Computed values

r²SCAN predicts that 3C-SiC (F-43m) with Mn on 3.12% of the C sites (1.5×10²¹ cm⁻³) (periodic array of neutral dopants, at the undoped r2SCAN lattice, site symmetry m, no spin-orbit coupling) (remark: not checked against measurements; another form is close in energy, and other methods may prefer it) has a shift on doping of the fourth-lowest level into which the conduction band edge splits (minority spin) of 0.422 eV and a spectral weight of the fourth-lowest level into which the conduction band edge splits (minority spin) of 37 %.

TASK on r2SCAN geometries predicts that 3C-SiC (F-43m) with S on 6.25% of the Si sites (3.0×10²¹ cm⁻³) (periodic array of neutral dopants, at the undoped r2SCAN lattice, site symmetry 3m, no spin-orbit coupling) (remark: not checked against measurements; another form is close in energy, and other methods may prefer it; the conduction band edge is ill-defined) has a shift on doping of the fourth-lowest level into which the conduction band edge splits of 2.192 eV and a spectral weight of the fourth-lowest level into which the conduction band edge splits of 9 %.

LAK on r2SCAN geometries gives oxygen-doped GaSb (F-43m) with a dopant concentration of 2.7×10²⁰ atoms/cm³ (1.56% of the antimony replaced) (periodic array of neutral dopants, undoped r2SCAN+rVV10 lattice, site symmetry 3m, no SOC) (remark: not checked against measurements; another form is close in energy, and other methods may prefer it; the conduction band edge is ill-defined) a shift on doping of the fourth-lowest level into which the conduction band edge splits of 0.318 eV and a spectral weight of the fourth-lowest level into which the conduction band edge splits of 12 %.

TASK on r2SCAN+rVV10 geometries gives 2H-MoSe2 (space group P63/mmc) doped with 2.0×10²¹ cm⁻³ fluorine occupying 6.25% of the selenium sites (no SOC, bulk layered, periodic neutral dopants at the undoped r2SCAN+rVV10 lattice constants, m site) (remark: not checked against measurements; another form is close in energy, and other methods may prefer it) a shift on doping of the fourth-lowest level into which the conduction band edge splits (majority spin) of 0.157 eV and a spectral weight of the fourth-lowest level into which the conduction band edge splits (majority spin) of 25 %.

LAK on r2SCAN geometries gives MgZnO2 (Pmc21) with Mo on 12.5% of the Mg sites (2.6×10²¹ cm⁻³) (ordered alloy, periodic array of neutral dopants, at the undoped r2SCAN lattice, site symmetry 1, no spin-orbit coupling) (remark: not checked against measurements; the host is distorted throughout the cell; another form is close in energy, and other methods may prefer it; the conduction band edge is ill-defined) a shift on doping of the fourth-lowest level into which the conduction band edge splits (majority spin) of 0.732 eV, a spectral weight of the fourth-lowest level into which the conduction band edge splits (majority spin) of 37 %, a shift on doping of the fifth-lowest level into which the conduction band edge splits (majority spin) of 1.291 eV and a spectral weight of the fifth-lowest level into which the conduction band edge splits (majority spin) of 7 %.